DFT results

hydroxylated α-Al$_2$O$_3$(0001) termination with 15.3 μ-OH/nm², Al atom (in AlCl; bonded to Cl, and to 3 O of the surface) of the adsorbed product of the step O-H* + O-AlMeCl* → (O)2AlCl* + CH4 (earlier: AlMe2Cl monomer binds at O-H and loses Me as CH4), coverage 0.73 per nm²; r2SCAN ΔSCF on r2SCAN+rVV10 geometries (remark: its lab check passed, but had no case like this; the product may have lower forms); Al 2p3/2 binding energy shift relative to the substrate peak 0.52 eV; initial-state component of the Al 2p3/2 binding energy shift with respect to the substrate line 0.17 eV; final-state component of the Al 2p3/2 CLS (referenced to the substrate line) 0.35 eV